DFT results

Formula	Symmetry	Theory	Calculated band-gap energy [eV]
cubic CsPbCl3	Pm-3m	HSE06	2.92